{"formula": "monoclinic PdHF6", "sg": "C2/m", "case": "ε_biax = +0.75% in the (001) plane", "xc": "r2SCAN+D3(BJ)", "distance from Pd to its farthest first-shell neighbor [angstrom]": 1.939, "strain perpendicular to the (001) plane [%]": -0.228}
{"formula": "orthorhombic PdNi2B", "sg": "Cmcm", "case": "ε_biax = -1% in the (001) plane", "xc": "DFT (r2SCAN)", "distance from Pd to its farthest first-shell neighbor [angstrom]": 2.667, "strain perpendicular to the (001) plane [%]": 1.494}
{"formula": "orthorhombic Ag3Pd3InSb", "sg": "Imm2", "case": "ε_biax = +2.4% in the (010) plane", "xc": "DFT (r2SCAN)", "distance from Pd to its farthest first-shell neighbor [angstrom]": 3.401, "strain perpendicular to the (010) plane [%]": -2.179}
{"formula": "monoclinic La4PdO7", "sg": "C2/m", "case": "+1% strain applied along the [001] axis", "xc": "hybrid DFT (HSE06)", "distance from Pd to its farthest first-shell neighbor [angstrom]": 2.028, "average lateral strain [%]": -0.236}